formula & space group & case & functional & remark & result \\
\hline
Bi$_3$ScO$_6$ & No. 14 & lead at the bismuth position (Pb$_\text{Bi}$) (6-fold site), 1 out of 12 & r2SCAN0 & - & calculated largest gap near E$_F$ 1.836 eV; calculated gap between the highest occupied and lowest unoccupied levels 1.803 eV; total spin magnetic moment of the cell 1 μB; maximum local spin moment 0.220 μB \\
Ti$_9$Ge$_2$Te$_{16}$ & No. 12 & dopant pair: middle & HSE & doubtful: it includes the strain energy of another functional's geometry & pair binding energy (negative = bound) 0.124 eV \\
InGa2AlS6 & C2/c & (001) surface, 12.4 Å film & SCAN+rVV10 & - & E$_{vac}$ − E$_{VBM}$ 6.65 eV \\
InPd$_6$Cr & No. 123 & neutral palladium on the indium site (Pd$_\text{In}$), simulation box of 32 atoms & GGA-PBEsol & - & density of states within about 0.4 eV of the Fermi energy 1.042 states/eV per atom; total spin magnetic moment of the cell 0.000 μB; maximum local spin moment 2.848 μB \\
AgPdO$_2$ & No. 10 & neutral palladium vacancy (V$_\text{Pd}$) (6-fold site), 24-atom supercell, elemental reference states & PET-MAD-S 1.6 (machine-learned potential) & - & formation energy 4.26 eV \\
AlHgAu$_2$Sc$_4$ & No. 12 & - & HSE & - & density of states within about 0.4 eV of the Fermi energy 0.509 states/eV per atom \\
SrNiAl2 & R-3m & (11-20) surface, 8.3 Å film & r²SCAN & - & workfunction 3.49 eV \\
V$_2$SrO$_5$ & No. 59 & iron at the vanadium position (Fe$_\text{V}$), 1 out of 8 & r2SCAN+rVV10 & doubtful: the moment doesn't fit the electron count, so bands are partly filled on this k-mesh & total spin magnetic moment of the cell 3.511 μB; maximum local spin moment 3.672 μB \\
ZnMg$_3$Ba$_4$ & No. 123 & neutral zinc on the magnesium site (Zn$_\text{Mg}$) (next to 8 Ba and 6 Mg), 32-atom supercell, elemental reference states & r²SCAN & - & formation energy -0.12 eV \\
Sn$_2$Rh (101) surface & No. 140 & 10.6-Å-thick slab & HSE & - & workfunction 4.44 eV \\
SnNi$_2$Ti$_2$ & No. 136 & - & GAM & - & density of states within about 0.4 eV of the Fermi energy 0.697 states/eV per atom \\
Fe3Co2Pt4 & C2/m & - & GAM & - & density of states within about 0.4 eV of the Fermi energy 0.826 states/eV per atom; spin polarisation of the electronic states near the Fermi level -66.28 %; maximum local spin moment 3.207 μB \\
WSi3O8 & C222 & - & WC & - & density of states within about 0.4 eV of the Fermi energy 0.462 states/eV per atom \\
PtRhGe$_2$ & No. 31 & silver at the rhodium position (Ag$_\text{Rh}$), 1 out of 8 & vdW-DF3-opt1 & - & density of states within about 0.4 eV of the Fermi energy 0.285 states/eV per atom \\
Bi$_3$Sn$_2$Au$_4$ (001) surface & No. 12 & 8.1-Å-thick slab & r²SCAN & - & mean distance to the closest neighbouring atom 2.808 Å; slab thickness between the outermost nuclei 6.724 Å; shortest interatomic distance 2.771 Å \\
HfSeTe & No. 12 & neutral hydrogen interstitial defect (H$_\text{i}$), simulation box of 36 atoms & r²SCAN & - & density of states within about 0.4 eV of the Fermi energy 0.195 states/eV per atom \\
Pt$_5$Rh$_2$Mo$_2$ & No. 12 & - & GGA-PBEsol & - & calculated energy band gap 0.00 eV \\
Cu$_2$As$_2$O$_7$ & No. 15 & - & r2SCAN+D3(BJ) & not the ground state & maximum local spin moment 0.732 μB \\
ZrRu2Si2 & I4/mmm & - & r2SCAN+SOC & - & cell volume per atom 15.5 Å3/atom \\
Ti3S4Se2 & P3m1 & P substituting for Se (site 2 of 2), 1 in 8 & HSE06+D3(BJ) & - & energy of substitution 1.87 eV \\
Al$_4$InP$_4$As & No. 160 & - & PBEsol+D3(BJ) & - & electron effective mass m* 0.33 m_0 \\
HgTe & F-43m & Ni substituting for Hg, 1 in 16 & GGA-PBEsol & doubtful: the moment doesn't fit the electron count, so bands are partly filled on this k-mesh & calculated gap between the highest occupied and lowest unoccupied levels 0.000 eV \\
eta2-AlCu & C2/m & Ge substituting for Cu (site 3 of 3), 1 in 15 & PET-MAD-S 1.6 (machine-learned potential) & - & energy of substitution 1.60 eV \\
TiCs$_2$ClBr$_5$ (100) surface & No. 107 & 14.9-Å-thick slab & HSE & - & conduction band minimum below the vacuum level 4.35 eV \\
Ge$_5$Si$_7$ & No. 3 & neutral lithium interstitial defect (Li$_\text{i}$), simulation box of 48 atoms & HLE16 & - & calculated largest gap near E$_F$ 1.112 eV; calculated gap between the highest occupied and lowest unoccupied levels 0.000 eV \\
PdNb$_2$Si$_2$ (100) surface & No. 127 & 9.6-Å-thick slab & GGA-PBEsol & - & workfunction 3.91 eV \\
SrPt3Al2 & P6/mmm & Ge substituting for Al, 1 in 12 & GGA-PBEsol & - & density of states within about 0.4 eV of the Fermi energy 0.301 states/eV per atom \\
Cr$_3$TeSe$_8$ & No. 164 & - & r2SCAN+rVV10 & - & density of states within about 0.4 eV of the Fermi energy 0.456 states/eV per atom; spin polarisation of the electronic states near the Fermi level 25.48 %; maximum local spin moment 2.961 μB \\
Sc3Ru3Ge2Si & P-62m & (10-10) surface, 6.0 Å film & PBEsol+DMFT & - & largest persistent d-electron local moment in the paramagnet 0.181 μB; maximum equal-time d-shell moment 1.467 μB; quasiparticle mass renormalization 1.129 \\
GaAgScLa & - & slab model of the (110) surface, thickness ≈ 13 Å, Al substituted for the outermost Ga & GGA-PBEsol & - & workfunction 3.22 eV \\
Bi6Se2S4Te3 & Cm & - & PET-OMat-S+D3(BJ) (machine-learned potential) & - & modulus of rigidity (Hill average) 14.30 GPa; Hill Young's modulus E$_H$ 36.53 GPa; frequency of the highest optical mode at Γ in the computed cell 219.8 cm-1; mixing energy relative to Bi$_2$Se$_2$Te and Bi$_2$S$_2$Te in the R$\bar{3}$m structure -0.613 meV per atom; Hill-averaged Poisson ratio 0.277 \\
MoTa$_2$Zr$_2$C$_5$ (010) surface & No. 44 & 4.5-Å-thick slab & HSE & - & workfunction 2.99 eV \\